When Ta at the Zn position in Zn$_4$SeS$_3$ [P$\bar{4}$3m] (atomically ordered alloy) is calculated with DD-RSH-CAM, the nearest-neighbour distance d$_{NN}$ of Ta (neighbour: S), charge +3 is 2.29 Å, the off-centre displacement of the Ta atom at charge +3 is 0.01 Å, the nearest-neighbour distance d$_{NN}$ of Ta (neighbour: S), charge +2 is 2.33 Å, the off-centre displacement of the Ta atom at charge +2 is 0.04 Å, the nearest-neighbour distance d$_{NN}$ of Ta (neighbour: S), charge +1 is 2.40 Å and the off-centre displacement of the Ta atom at charge +1 is 0.03 Å.